formula  symmetry  system  functional  remark  result
Cu(CH3NC(CH3)NCH2) on the Cu(111) surface  -  -  r2SCAN+rVV10//rev-vdW-DF2  the same calculation in rev-vdW-DF2 missed its lab check  formation energy ΔE_f with respect to solid copper and gaseous CH4, NH3 and H2 5.71 eV
perovskite LaLuO3  -  stress-free, space group Pnma, pseudocubic axes a ≤ b ≤ c  r2SCAN+rVV10  -  cell parameter a 4.150 Å; b-axis length 4.151 Å; unit-cell edge length c 4.151 Å; V/f.u. 71.48 Å^3
reaction Mo(N(CH3)2)* → Mo(CH3NCH2)* + H* on Mo/N-terminated β-Mo2N(001)  -  -  harmonic transition-state theory on r2SCAN+rVV10//rev-vdW-DF2  the same calculation in rev-vdW-DF2 missed its lab check on barriers; the barrier may be too low, as DFT didn't follow the whole path  base-10 logarithm of the forward reaction rate constant in s⁻¹ at 200 °C 6.0; base-10 logarithm of the forward reaction rate constant in s⁻¹ at 300 °C 7.4; base-10 logarithm of the forward reaction rate constant in s⁻¹ at 400 °C 8.4; log10(k_rev/s⁻¹) at 300 °C, per site at unit coverages 4.4
gas-phase DEA pathway from TaF4(OH) to the fragment anion OH⁻ and its neutral counterpart TaF4  -  -  ωB97M-V//ωB97X-D3(BJ)  not checked against measurements  thermodynamic threshold energy at 0 K 3.27 eV
fluorinated monoclinic HfO2(-111), with 18.3 F per nm²  -  reaction Hf* + 4 F* + 3 SiCl4(g) → Hf vacancy + HfFCl3(g) + 3 SiFCl3(g) at a top Hf atom (originally bonded to already come out onto the surface, 6.3 Å from its site, and has 6 F), in a rebuilt form of the surface, 1.31 nm² cell  HSE06-D3(BJ)//r2SCAN+rVV10  r2SCAN+rVV10 missed its lab check on which materials etch; the surface has many rebuilt forms, and lower ones may exist; the surface is metastable, as it has a lower form  ΔE_overall per atom removed 1.71 eV
carbon  Fd-3m  carbon recoil atom, 4-fold coordinated by C, 184 atoms in the cell, 0 K, knock-on direction ≈3° from [110] and 37° from an outward bond vector, C atom 2.5 Å ahead and 0.1 Å off that line, one run with recoil energy 61.6 eV  r²SCAN  not checked against measurements  maximum potential energy along the trajectory relative to the perfect crystal 52.56 eV
gas-phase dissociative electron attachment e⁻ + InMe2(OSiMe3) → InMe2⁻ + OSiMe3  -  -  PBE0-D3(BJ)//ωB97X-D3(BJ)  not checked against measurements  thermodynamic threshold energy at 0 K 2.87 eV
gaseous BiH2(OSiMe3)  -  -  PBE0-D3(BJ)  -  Bi-H bond length (central atom to ligand) 1.800 Å; Bi-O bond length (central atom to ligand) 2.057 Å; IAO partial charge of the central Bi atom 0.76 e; QTAIM charge on the central Bi 1.23 e
cation–anion codoped Pca2₁ HfO2 (Gd on 3.12% of cation sites, F on 1.56% of anion sites)  -  no applied stress, one SQS realization with cell contents Hf31GdO63F  GGA-PBEsol  -  ⟨ε^S⟩, static relative permittivity 22.2; κ along the long axis a (static, fixed strain) 19.8; ε_b at fixed strain (static) 24.4; ε_33^S (static, polar axis c) 22.4
SiF3N(CH3)2(a) → N(CH3)2(a) + SiF3(a) at the Si-terminated NiSi2(111) surface  -  -  RPBE//rev-vdW-DF2  not checked against measurements  reaction energy for separately adsorbed reactants and products -0.39 eV
surface reaction cyclo[CH2CH2CHCHCH](ads) → CpH(ads) + H(ads) on Mo(111)  -  -  harmonic transition-state theory on RPBE//rev-vdW-DF2  -  base-10 logarithm of the forward reaction rate constant in s⁻¹ at 200 °C 11.4; base-10 logarithm of the forward reaction rate constant in s⁻¹ at 300 °C 11.7; base-10 logarithm of the forward reaction rate constant in s⁻¹ at 400 °C 11.9; log10(k_rev/s⁻¹) at 300 °C, per site at unit coverages 8.2
gas-phase reaction TeH(iPr) → Te + C3H8  -  -  PBE0-D3(BJ)  not checked against measurements; the products need a change of spin  H_TS − H_reactants at 298 K, single step 151.6 kJ/mol; single-step entropy of activation, ΔS‡, at 298 K and 1 bar -5 J/(mol K)
(101)-oriented α-cristobalite SiO2 with a single-silanol surface concentration of 4.9 × 10¹⁴ cm⁻²  -  surface O atom (bonded to H and Si, and to Hf of the adsorbate; level with the adsorbate-free surface's top heavy atom) beside the adsorbed product of the step O-H* + Hf(OiPr)4 → O-Hf(OiPr)3* + iPrOH, surface coverage 0.61 nm⁻²  HSE06 ΔSCF on r2SCAN+rVV10 geometries  its lab check passed, but had no case like this; the product may have lower forms  O 1s XPS peak position on a binding-energy scale zeroed at the adsorbate-free surface's vacuum level and calibrated with one measured line 539.30 eV; O 1s relative binding energy (substrate line set to zero) 1.35 eV
H_ad on free-standing puckered single-layer SnSe  -  -  HSE  -  upper limit of the stable charge-state range 1 e; lowest stable charge state -1 e
Au5/Ru(0001)  -  minimum-energy configuration found, non-reacted with the surface  GGA-PBEsol  the same calculation in r2SCAN+rVV10 missed its lab check; a larger cell may hold a lower, longer shape  cluster binding energy per atom vs. separated adatoms on the surface (positive = bound) 0.17 eV; binding energy of one atom to the rest of the adsorbed cluster, relative to an isolated adatom (positive if bound) 0.33 eV; formation energy per atom with respect to bulk metal -0.12 eV; average binding energy per atom of the supported cluster, free-atom reference (positive = bound) 3.85 eV; energy to split into supported clusters of 3 and 2 atoms 0.37 eV
diamond cubic Si  Fd-3m  interstitial Br, in the lowest form on its migration path  r²SCAN  a rival form or path lies close; this method missed its lab check  Ω_rel for q = +1 with E_F at the valence-band maximum 24.6 Å^3; relaxation volume of the defect with charge +1, electron chemical potential at the CBM 21.7 Å^3
amorphous form of InGaZnO4  -  O atom (neighbours Ga at 1.82 Å (which has 4 O), Zn at 1.97 Å (3 O), In at 2.09 Å (5 O); 2.41 Å from the defect) at an O vacancy (charge 0; the missing O was bonded to 1 In, 1 Ga and 1 Zn; nearest metals Zn at 1.7 Å, Ga at 1.7 Å, In at 2.5 Å, Ga at 2.6 Å and In at 2.9 Å)  r2SCAN with half a core hole  such values missed their lab check; a learned potential made the glass; includes a lasting rearrangement of the glass  O K-edge absorption onset shift relative to the same atom without the defect -0.36 eV; O K-edge absorption centroid shift relative to the same atom without the defect 0.14 eV
amorphous Si3N4 with 4.3 NH2 and 4.3 NH per nm²  -  reaction Mo(CO)6 → Mo(CO)5* + CO at a full inhibitor layer of CF3COOH (bound by CF3COOH + NH2* → C2O2F3* + NH3; 3.4 per nm²), less one molecule per cell,, 1.16 nm² cell, gas at 10 Pa  transition-state theory on HSE06-D3(BJ)//r2SCAN+rVV10  not checked against measurements; its edge-sharing tetrahedra may be unusually reactive; one patch of a glass that a learned potential made; the slab has a lower form; with estimated vibrations  log10 of the net turnover frequency in s⁻¹ at 150 °C, neglecting competing reactions -11.6; log10 of the net turnover frequency in s⁻¹ at 250 °C, neglecting competing reactions -9.6; log10 of the net turnover frequency in s⁻¹ at 350 °C, neglecting competing reactions -8.2
perovskite SrTiO3  -  (001) film at 0% biaxial strain, space group Cc, pseudocubic axes a ≤ b  GGA-PBEsol  not checked against measurements; functionals disagree on how polar it is; its symmetry isn't settled; omits the quantum motion that keeps real SrTiO3 non-polar  polar displacement parallel to a averaged over titanium sites 0.053 Å; average b-axis polar displacement of titanium atoms 0.052 Å; average Ti polar off-centering along c 0.051 Å
monoclinic HfO2  P21/c  Ni on Hf's site  DD-RSH-CAM  a charge may not be stable; this method missed its lab check on levels  zero-phonon line energy E_ZPL for capture of an electron by the defect with charge -1 4.96 eV; lattice reorganization energy λ (e⁻ capture, initial q = -1) 1.03 eV; mean phonon energy of the q → q − 1 electron-capture transition with q = -1 72 meV; lower limit of the Huang-Rhys parameter for electron capture at q = -1 14.3; configuration-coordinate crossing-point barrier for electron capture by the -1 charge state 3.73 eV; PL peak position for radiative electron capture by the -1 charge state 3.93 eV
In3 S4  Fd-3m  structure optimized with r2SCAN  LAK + Boltzmann transport with a constant mean free path  the same calculation in r2SCAN missed its lab check  ordinary R_H at 295 K (low-field limit, negative if electron-like) -9.02 ×10⁻¹⁰ m³/C
bixbyite Y2O3(111) with a bridging hydroxyl coverage of 3.1 OH/nm²  -  reaction OH* + aniline → NHPh* + H2O (surface group's replacement), in-plane supercell area 1.94 nm²  rev-vdW-DF2//r2SCAN+rVV10  not checked against measurements  adsorption energy before reaction (negative if bound) -1.21 eV; reaction energy ΔE, separated reactants → separated products, at the most favorable site found 0.31 eV
gas-phase dissociative electron attachment e⁻ + SiMeBr → SiMe + Br⁻  -  -  PBE0-D3(BJ)//ωB97X-D3(BJ)  not checked against measurements  thermodynamic threshold energy at 0 K 0.58 eV
intermediate species formed as RhCl(PF3)2 and N2H4 undergo gas-phase protonolysis to Rh(NH2NH)(PF3)2 and HCl  -  singlet state, with the old H-N and the new Rh-N as its only reacting bonds  PBE0-D3(BJ)//ωB97X-D3(BJ)  not checked against measurements  enthalpy minus the summed enthalpies of the isolated reactants, all at 298 K -64.0 kJ/mol
amorphous ternary oxide containing indium and zinc in a mole ratio of 5 to 1  -  O atom (bonded to 4 In; to 3 In without the defect; 3.41 Å from the defect) at an O vacancy holding two H (charge +2; as one H on metal and a hydroxyl; the missing O was bonded to 3 In; nearest metals In at 2.1 Å, In at 2.1 Å, In at 2.3 Å, In at 3.4 Å and In at 3.6 Å)  r²SCAN  such values missed their lab check; a learned potential made the glass; includes a lasting rearrangement of the glass  C_Q (e²qQ/h) of ¹⁷O 4.52 MHz; quadrupolar asymmetry 0.38
TiN(111) surface with a full O monolayer at bulk-continuation N sites, one in three O present as O-H  -  reaction O-H* + HfCp2Me2 → O-Hf(C5H5)2Me* + CH4 (HfCp2Me2 = bis(cyclopentadienyl)dimethylhafnium), 0.93 nm² supercell, gas pressure 10 Pa  transition-state theory on optB88-vdW//r2SCAN+rVV10  r2SCAN+rVV10 missed its lab check on sticking probabilities; a higher saddle may lie on the way  Arrhenius activation energy of the surface reaction starting from the adsorbed state at 250 °C 0.68 eV; log10 of the rate constant from the adsorbed state in s⁻¹ at 250 °C 6.4; log10 of the reaction probability per surface collision at 250 °C -2.4
the gas-phase dissociative electron attachment e⁻ + SiH3(dmp) → SiH3 + dmp⁻  -  dmp: 3-dimethylaminopropyl  ωB97M-V//ωB97X-D3(BJ)  not checked against measurements  thermodynamic threshold energy at 0 K 3.68 eV
gas-phase reaction AlMe2(iPr) → AlHMe2 + propene  -  -  ωB97M(2)//PBE0-D3(BJ)  the same calculation in ωB97M-V missed its lab check  H_TS − H_reactants at 298 K, single step 129.4 kJ/mol
aqueous-phase ligand exchange between [Si(OH)4] and C2H4O3 yielding [Si(C2H2O3)(OH)2(H2O)] + H2O  -  ligand, in any protonation state: glycolate  ωB97M-V/SMD//B3LYP-D4 with 12 explicit outer waters plus a DLPNO-CCSD(T) correction found without them  not checked against measurements, and ωB97M-V/SMD's mean absolute error on binding constants is 1.8 log units  decadic logarithm of K_eq at 25 °C -0.3
single Sb atom on free-standing graphene with a six-atom hole (one ring)  -  -  r2SCAN+rVV10  this method missed its lab check  depth of the deepest binding site below the free-atom energy (positive if bound) 5.67 eV; energy relative to bulk Sb at its deepest site -2.88 eV; most favorable site energy, adatom on the perfect sheet as reference -5.51 eV
monoclinic zirconia  -  vacant Zr lattice site, q = -4, w/o free-carrier scattering, directional avg.  PBEsol (partly with r2SCAN force constants) + T-matrix and Boltzmann transport  the same calculation in r2SCAN missed its lab check on dopants that give free carriers; the defect's scattering is probably a little low; the change in the bonds probably reaches beyond the atoms calculated; the host's anharmonic force constants fit less well than usual; a lower structure may have been missed; this charge state may not be the stable one  lattice contribution to the thermal conductivity at room temperature with 1 × 10¹⁷ defects per cm³ 10.7 W/mK; phononic thermal conductivity at room temperature with 1 × 10¹⁸ defects per cubic centimeter 10.6 W/mK; k_L (300 K, defect conc. 1e19 cm⁻³) 10.0 W/mK; κ_latt(300 K) at a defect concentration of 1×10²⁰ cm⁻³ 7.01 W/mK; κ_L at room temperature with 1 × 10²¹ defects/cm³ 3.12 W/mK
Cu–Pb pair (neutral atoms, isolated)  -  lowest-lying state found, rV(r)/(Z_1Z_2) in atomic units  scalar-relativistic r2SCAN  not checked against measurements  interatomic screening function at 0.35 Å separation 0.0851; interatomic screening function at 0.4 Å separation 0.0667; interatomic screening function at 0.45 Å separation 0.0531; interatomic screening function at 0.5 Å separation 0.0424; interatomic screening function at 0.6 Å separation 0.0269; interatomic screening function at 0.7 Å separation 0.0175